Relaxed structures from a DFT study of Y on Al's site at the perfect basal screw dislocation in AlN (P63mc)

They can include metastable forms and reference structures, such as a clean host or a free molecule. Learned potentials proposed many of the starting structures, and made any amorphous part.

The defect in the dipole's cell (Al287N288Y), relaxed in r2SCAN:
576
Lattice="16.2484 -14.9327 1.5532 16.1962 14.9327 -1.5536 0 0 12.4276" pbc="T T T"
N 22.713 7.212 -0.672
Al 10.131 7.763 -0.596
Al 20.925 7.782 -0.473
N 20.931 9.677 -0.452
Al 11.936 10.238 -0.453
N 20.934 4.703 -0.353
Al 11.942 5.283 -0.38
N 11.928 7.179 -0.435
N 17.326 7.18 -0.357
Al 15.532 7.766 -0.354
N 15.534 9.661 -0.362
Al 17.328 10.253 -0.356
N 15.538 4.688 -0.268
Al 17.329 5.284 -0.274
N 17.327 12.149 -0.292
Al 15.534 12.736 -0.271
N 11.925 2.191 -0.154
Al 20.91 2.799 -0.191
N 17.316 2.197 -0.087
Al 15.527 2.79 -0.112
N 15.553 -0.297 0.132
Al 17.339 0.298 0.116
Al 29.102 2.787 0.121
N 20.927 -0.319 0.203
Al 11.956 0.289 0.166
Al 22.689 0.283 0.219
N 25.609 2.126 0.181
N 3.78 2.2 0.175
N 17.348 -2.785 0.299
Al 15.556 -2.194 0.272
N 11.964 -2.795 0.358
Al 20.946 -2.212 0.395
N 10.197 -0.309 0.355
Al 10.176 -2.195 0.502
Al 7.444 2.788 0.515
N 10.168 -5.26 0.611
Al 22.76 -4.67 0.63
N 22.75 -2.764 0.603
N 7.441 4.685 0.579
Al 25.462 5.319 0.559
N 26.384 -5.271 0.933
Al 6.536 -4.678 0.934
N 9.214 7.173 0.941
Al 23.644 7.743 0.874
N 6.523 -2.776 0.959
Al 26.402 -2.207 1.045
N 23.656 4.91 0.986
Al 9.225 5.272 0.954
N 20.023 7.186 1.104
Al 12.836 7.764 1.125
N 12.84 9.656 1.109
Al 20.022 10.261 1.116
N 28.19 -2.804 1.188
Al 4.734 -2.2 1.169
N 26.433 -0.332 1.197
N 9.178 2.187 1.24
N 12.846 4.688 1.2
Al 20.026 5.288 1.203
N 14.63 7.176 1.2
Al 18.227 7.77 1.186
N 18.229 9.666 1.19
Al 14.634 10.247 1.192
Al 6.483 0.323 1.3
N 18.233 4.692 1.287
Al 14.637 5.28 1.268
N 14.636 12.141 1.267
Al 18.227 12.74 1.269
N 4.722 -0.302 1.367
N 31.785 -0.299 1.421
Al 1.126 0.299 1.45
Al 28.201 0.267 1.37
N 20.014 2.196 1.435
Y 23.767 2.729 1.408
Al 12.836 2.792 1.385
Al 18.222 2.791 1.442
N 14.622 2.195 1.455
N 14.684 -12.742 1.639
Al 18.25 -12.136 1.684
N 12.87 -0.302 1.734
N 18.243 -0.298 1.694
Al 14.648 0.295 1.667
Al 20.033 0.296 1.723
N 28.246 2.167 1.677
N 18.261 -10.237 1.828
Al 14.674 -9.652 1.831
N 14.658 -2.788 1.84
Al 18.249 -2.197 1.845
Al 4.686 2.806 1.771
Al 26.515 2.771 1.784
N 12.885 -10.249 1.881
Al 20.052 -9.641 1.922
N 14.661 -7.757 1.905
Al 18.254 -7.166 1.926
N 18.254 -5.273 1.922
Al 14.66 -4.683 1.914
N 20.037 -2.801 1.943
Al 12.866 -2.197 1.885
Al 9.222 0.273 1.9
N 6.439 2.175 1.934
N 20.051 -7.747 2.015
Al 12.867 -7.166 1.972
N 12.867 -5.274 1.993
Al 20.049 -4.691 1.997
N 23.696 -0.232 1.984
N 9.266 -7.723 2.145
N 9.238 -2.781 2.099
N 26.384 4.657 2.054
Al 6.507 5.271 2.122
Al 23.668 -7.169 2.236
N 23.674 -5.265 2.207
Al 9.247 -4.684 2.187
Al 23.67 -2.162 2.165
N 7.455 -5.272 2.462
Al 25.465 -4.676 2.468
Al 7.455 -2.192 2.501
N 22.706 7.224 2.484
Al 10.13 7.764 2.509
N 25.45 -2.771 2.555
N 10.156 4.684 2.555
Al 22.703 5.35 2.58
Al 20.915 7.79 2.643
N 3.821 -2.778 2.724
N 7.502 -0.295 2.709
Al 25.462 0.264 2.745
Al 11.941 5.283 2.726
N 11.926 7.179 2.671
N 17.326 7.18 2.749
N 15.534 9.661 2.746
N 20.929 9.681 2.655
Al 11.931 10.241 2.653
Al 29.091 -2.207 2.771
Al 10.152 2.797 2.781
N 15.536 4.689 2.837
N 20.931 4.697 2.766
Al 17.328 5.283 2.83
Al 15.531 7.767 2.752
Al 17.328 10.254 2.751
N 17.327 12.149 2.815
Al 15.534 12.736 2.836
N 29.102 -0.313 2.919
N 2.029 -0.295 2.979
Al 3.811 0.308 2.969
Al 30.882 0.289 2.992
N 11.925 2.191 2.952
N 17.31 2.196 3.016
Al 15.523 2.79 2.991
Al 20.841 2.789 3.015
N 17.355 -12.736 3.214
Al 15.57 -12.145 3.218
N 15.551 -0.298 3.238
Al 17.337 0.296 3.223
N 22.504 2.074 3.151
N 20.897 -0.349 3.33
Al 11.956 0.289 3.272
N 3.78 2.199 3.282
N 25.41 2.182 3.291
Al 29.1 2.788 3.257
N 15.57 -10.247 3.37
Al 17.36 -9.65 3.39
N 17.348 -2.788 3.405
Al 15.555 -2.195 3.379
N 20.959 -10.228 3.475
Al 11.98 -9.651 3.462
N 11.959 -7.758 3.533
N 17.355 -7.755 3.471
Al 15.561 -7.166 3.46
N 15.56 -5.273 3.468
Al 17.353 -4.683 3.467
N 11.963 -2.796 3.465
Al 20.931 -2.224 3.506
N 10.198 -0.309 3.46
Al 22.662 0.261 3.471
Al 20.961 -7.165 3.587
N 20.964 -5.266 3.571
Al 11.962 -4.686 3.555
Al 10.176 -2.195 3.607
Al 7.444 2.788 3.621
Al 10.165 -7.158 3.694
N 10.167 -5.265 3.729
Al 22.757 -4.667 3.734
N 22.742 -2.761 3.709
N 7.441 4.685 3.686
Al 25.44 5.256 3.678
N 22.754 -7.762 3.764
N 26.382 -5.269 4.036
Al 6.536 -4.677 4.037
N 9.213 7.174 4.047
Al 23.645 7.784 3.995
N 6.524 -2.776 4.066
N 23.655 4.65 4.098
Al 9.225 5.273 4.06
Al 26.392 -2.196 4.154
N 20.016 7.188 4.213
Al 12.835 7.765 4.232
N 12.838 9.658 4.214
Al 20.023 10.259 4.226
N 28.18 -2.798 4.296
Al 4.734 -2.2 4.277
N 26.412 -0.307 4.302
N 9.178 2.187 4.346
N 12.845 4.688 4.307
Al 20.013 5.295 4.316
N 14.63 7.177 4.306
Al 18.222 7.772 4.295
N 18.229 9.667 4.298
Al 14.632 10.248 4.298
Al 6.483 0.323 4.406
Al 23.592 2.743 4.43
N 18.221 4.696 4.396
Al 14.636 5.281 4.374
N 14.632 12.144 4.373
Al 18.228 12.74 4.376
N 4.723 -0.303 4.474
N 31.785 -0.3 4.529
Al 28.182 0.282 4.479
Al 12.835 2.793 4.492
Al 1.125 0.299 4.557
N 14.62 2.195 4.561
N 19.929 2.187 4.58
Al 18.177 2.796 4.565
N 14.68 -12.743 4.759
Al 18.25 -12.137 4.792
N 12.868 -0.302 4.841
N 18.223 -0.307 4.809
Al 14.647 0.294 4.774
Al 20.003 0.294 4.834
N 28.155 2.186 4.774
N 18.261 -10.238 4.936
Al 14.672 -9.652 4.939
N 14.657 -2.79 4.947
Al 4.687 2.806 4.878
Al 26.377 2.79 4.896
N 12.881 -10.25 4.991
Al 20.051 -9.641 5.029
N 14.661 -7.758 5.012
Al 18.254 -7.166 5.034
N 18.253 -5.273 5.03
Al 14.659 -4.684 5.021
Al 12.865 -2.198 4.992
Al 18.242 -2.202 4.957
Al 9.222 0.273 5.006
N 6.439 2.176 5.04
N 20.05 -7.748 5.122
Al 12.867 -7.169 5.079
N 12.867 -5.277 5.099
Al 20.048 -4.69 5.111
N 20.033 -2.799 5.064
N 23.703 -0.296 5.114
N 9.239 -2.774 5.207
N 26.384 4.674 5.174
Al 6.508 5.27 5.228
N 9.235 -7.771 5.254
Al 23.668 -7.168 5.343
N 23.673 -5.263 5.312
Al 9.251 -4.672 5.296
Al 23.67 -2.192 5.288
N 7.458 -5.253 5.574
Al 25.468 -4.679 5.575
Al 7.455 -2.189 5.607
N 22.724 7.169 5.567
Al 10.131 7.763 5.616
N 25.456 -2.778 5.664
N 10.156 4.684 5.661
Al 22.719 5.272 5.674
Al 20.93 7.77 5.746
N 3.822 -2.78 5.833
N 7.502 -0.294 5.815
Al 11.941 5.283 5.833
N 11.927 7.179 5.778
N 20.938 9.667 5.76
Al 11.932 10.244 5.76
Al 29.088 -2.2 5.875
Al 25.436 0.272 5.859
Al 10.151 2.797 5.888
N 15.532 4.69 5.946
N 20.924 4.697 5.868
Al 17.322 5.287 5.941
N 17.323 7.182 5.858
Al 15.529 7.768 5.859
N 15.534 9.662 5.851
Al 17.328 10.254 5.858
N 17.327 12.15 5.921
Al 15.535 12.738 5.94
N 29.096 -0.303 6.018
N 22.617 2.167 6.027
N 2.031 -0.296 6.084
Al 3.812 0.309 6.075
Al 30.878 0.293 6.096
N 11.925 2.191 6.059
N 17.289 2.195 6.137
Al 15.511 2.792 6.105
Al 20.869 2.794 6.071
N 17.354 -12.736 6.323
Al 15.57 -12.143 6.328
N 15.544 -0.3 6.348
Al 17.326 0.296 6.335
Al 29.065 2.791 6.347
N 20.926 -0.313 6.433
Al 11.956 0.289 6.379
N 3.781 2.2 6.389
N 25.374 2.197 6.429
N 15.57 -10.245 6.477
Al 17.36 -9.648 6.497
N 17.344 -2.788 6.517
Al 15.552 -2.196 6.487
Al 22.691 0.311 6.544
N 20.96 -10.228 6.582
Al 11.972 -9.653 6.571
N 11.955 -7.757 6.637
N 17.354 -7.754 6.578
Al 15.56 -7.166 6.567
N 15.559 -5.273 6.575
Al 17.352 -4.683 6.575
N 11.961 -2.799 6.572
Al 20.943 -2.207 6.615
N 10.197 -0.307 6.568
Al 20.96 -7.168 6.695
N 20.963 -5.271 6.68
Al 11.96 -4.691 6.66
Al 10.176 -2.192 6.716
Al 7.444 2.789 6.728
Al 10.158 -7.175 6.795
N 10.164 -5.276 6.829
Al 22.755 -4.676 6.845
N 22.74 -2.777 6.825
N 7.441 4.685 6.793
Al 25.447 5.269 6.789
N 22.754 -7.762 6.87
N 26.384 -5.271 7.143
Al 6.534 -4.667 7.149
Al 23.644 7.763 7.091
N 6.522 -2.77 7.174
N 23.668 4.685 7.214
Al 9.226 5.272 7.168
N 9.215 7.171 7.154
Al 26.394 -2.191 7.259
N 20.02 7.186 7.317
Al 12.835 7.765 7.338
N 12.84 9.657 7.319
Al 20.026 10.254 7.331
N 28.182 -2.795 7.402
Al 4.732 -2.197 7.385
N 26.415 -0.3 7.4
Al 23.653 2.785 7.393
N 12.844 4.688 7.414
Al 20.017 5.292 7.42
N 14.629 7.178 7.414
Al 18.225 7.771 7.401
N 18.23 9.666 7.404
Al 14.633 10.249 7.404
Al 6.484 0.324 7.513
N 9.178 2.189 7.453
N 18.225 4.695 7.501
Al 14.634 5.282 7.483
N 14.637 12.143 7.478
Al 18.229 12.739 7.482
N 4.722 -0.301 7.582
N 31.787 -0.298 7.629
Al 28.183 0.286 7.585
Al 12.831 2.793 7.601
Al 1.127 0.3 7.661
N 14.614 2.195 7.673
N 19.971 2.194 7.655
Al 18.197 2.794 7.662
N 14.658 -12.739 7.856
Al 18.252 -12.136 7.898
N 12.866 -0.304 7.949
N 18.235 -0.3 7.912
Al 14.643 0.294 7.882
Al 20.016 0.303 7.938
N 28.156 2.188 7.881
N 18.262 -10.237 8.042
Al 14.669 -9.652 8.044
Al 4.688 2.806 7.985
Al 26.385 2.799 8.02
N 12.878 -10.247 8.096
Al 20.052 -9.642 8.136
N 14.659 -7.757 8.118
Al 18.256 -7.164 8.14
N 18.256 -5.27 8.137
Al 14.658 -4.684 8.127
N 14.655 -2.79 8.055
Al 12.863 -2.199 8.098
Al 18.246 -2.198 8.062
Al 9.222 0.275 8.114
N 6.439 2.176 8.148
N 20.05 -7.75 8.23
Al 12.864 -7.167 8.184
N 12.866 -5.276 8.205
Al 20.051 -4.683 8.216
N 20.038 -2.788 8.168
N 23.713 -0.289 8.198
N 9.238 -2.779 8.312
N 26.389 4.682 8.285
Al 6.508 5.27 8.336
N 9.241 -7.763 8.364
Al 23.67 -7.171 8.45
N 23.677 -5.269 8.42
Al 9.249 -4.679 8.399
Al 23.672 -2.188 8.39
N 7.455 -5.266 8.674
Al 25.469 -4.68 8.681
Al 7.456 -2.187 8.715
N 22.724 7.175 8.669
Al 10.132 7.761 8.723
N 25.459 -2.778 8.769
N 10.156 4.684 8.77
Al 22.725 5.277 8.776
N 3.823 -2.784 8.937
N 7.502 -0.293 8.922
Al 11.942 5.283 8.941
N 11.928 7.178 8.885
Al 20.931 7.769 8.853
N 20.937 9.668 8.868
Al 11.936 10.24 8.866
Al 29.094 -2.2 8.98
Al 25.448 0.274 8.965
N 22.653 2.184 9.02
Al 10.151 2.798 8.996
N 20.929 4.705 8.973
Al 17.325 5.286 9.046
N 17.324 7.181 8.963
Al 15.53 7.768 8.966
N 15.534 9.662 8.958
Al 17.328 10.254 8.965
N 17.327 12.15 9.028
Al 15.535 12.737 9.047
N 29.109 -0.305 9.116
N 15.534 4.689 9.052
N 2.03 -0.296 9.19
Al 3.811 0.31 9.182
Al 30.887 0.294 9.198
N 11.924 2.191 9.168
N 17.301 2.197 9.235
Al 15.518 2.791 9.208
Al 20.896 2.804 9.153
N 17.353 -12.735 9.424
Al 15.568 -12.141 9.424
Al 17.332 0.299 9.438
Al 29.09 2.797 9.441
N 15.548 -0.298 9.453
N 20.941 -0.303 9.535
Al 11.955 0.289 9.487
N 3.78 2.2 9.495
N 15.571 -10.243 9.58
Al 17.361 -9.647 9.602
N 17.346 -2.786 9.622
Al 15.554 -2.195 9.593
Al 22.705 0.333 9.621
N 25.404 2.194 9.552
N 20.96 -10.228 9.689
Al 11.976 -9.646 9.678
N 11.957 -7.752 9.744
N 17.355 -7.753 9.684
Al 15.561 -7.165 9.672
N 15.56 -5.271 9.681
Al 17.353 -4.681 9.681
N 11.962 -2.798 9.679
Al 20.952 -2.201 9.72
N 10.197 -0.308 9.675
Al 20.96 -7.168 9.801
N 20.964 -5.272 9.784
Al 11.961 -4.689 9.766
Al 10.176 -2.193 9.821
Al 7.444 2.789 9.836
Al 10.16 -7.167 9.902
N 10.165 -5.27 9.935
Al 22.756 -4.678 9.949
N 22.743 -2.781 9.926
N 7.441 4.685 9.9
Al 25.451 5.278 9.896
N 22.754 -7.762 9.978
N 26.387 -5.274 10.248
Al 23.645 7.779 10.189
Al 6.535 -4.669 10.251
N 6.523 -2.771 10.278
N 23.669 4.693 10.315
Al 9.225 5.273 10.275
N 9.215 7.173 10.262
Al 26.406 -2.198 10.361
Al 23.669 2.789 10.434
N 20.016 7.187 10.423
Al 12.837 7.763 10.446
N 12.84 9.655 10.428
Al 20.025 10.257 10.436
N 28.192 -2.801 10.506
Al 4.732 -2.198 10.49
N 26.447 -0.314 10.489
N 12.846 4.688 10.522
Al 20.018 5.293 10.524
N 14.631 7.176 10.521
Al 18.224 7.771 10.507
N 18.229 9.666 10.51
Al 14.634 10.248 10.512
Al 6.483 0.324 10.621
N 9.177 2.187 10.561
N 18.226 4.697 10.607
Al 14.638 5.28 10.59
N 14.637 12.142 10.586
Al 18.228 12.739 10.59
N 4.722 -0.301 10.688
N 31.787 -0.298 10.737
Al 28.206 0.29 10.682
N 19.976 2.2 10.738
Al 12.836 2.792 10.708
Al 1.128 0.3 10.768
N 14.622 2.196 10.779
Al 18.204 2.798 10.76
N 14.675 -12.739 10.956
Al 18.25 -12.135 11.003
N 18.239 -0.299 11.014
Al 14.647 0.295 10.989
Al 20.019 0.309 11.034
N 28.211 2.19 10.969
N 18.261 -10.237 11.148
Al 14.675 -9.649 11.149
N 12.869 -0.302 11.056
Al 4.686 2.806 11.092
Al 26.441 2.797 11.102
N 12.887 -10.241 11.198
Al 20.052 -9.641 11.243
N 14.663 -7.754 11.224
Al 18.255 -7.164 11.247
N 18.256 -5.27 11.243
Al 14.66 -4.682 11.234
N 14.657 -2.788 11.162
Al 12.865 -2.198 11.205
Al 18.249 -2.197 11.166
Al 9.222 0.272 11.221
N 20.05 -7.749 11.336
Al 12.869 -7.164 11.29
N 12.868 -5.273 11.312
Al 20.051 -4.685 11.319
N 20.04 -2.792 11.267
N 23.755 -0.315 11.275
N 6.439 2.176 11.255
N 9.239 -2.774 11.418
N 26.399 4.691 11.384
Al 6.507 5.27 11.443
N 9.242 -7.752 11.471
N 23.678 -5.265 11.528
Al 9.251 -4.672 11.504
Al 23.69 -2.202 11.482
Al 23.67 -7.169 11.558
N 7.458 -5.254 11.777
Al 25.474 -4.684 11.787
Al 7.455 -2.19 11.822
N 25.471 -2.787 11.872
N 10.156 4.684 11.876
Al 22.72 5.317 11.864
N 3.822 -2.781 12.043
N 7.501 -0.295 12.03
Al 25.506 0.275 12.047
N 22.639 2.12 12.034
Al 29.093 -2.204 12.087
Al 10.152 2.797 12.102
N 29.107 -0.308 12.228
N 2.029 -0.295 12.299
Al 3.811 0.309 12.289
Al 30.888 0.291 12.308
N 17.356 -12.735 12.531
Al 15.572 -12.142 12.53
N 15.571 -10.244 12.688
Al 17.361 -9.648 12.709
N 20.959 -10.228 12.796
Al 11.983 -9.644 12.782
N 17.355 -7.754 12.791
N 11.965 -7.748 12.849
Al 15.561 -7.165 12.78
N 15.56 -5.271 12.788
Al 17.354 -4.681 12.788
Al 20.962 -7.166 12.907
N 20.967 -5.268 12.889
Al 11.964 -4.685 12.874
Al 10.17 -7.153 13.003
N 22.755 -7.762 13.085
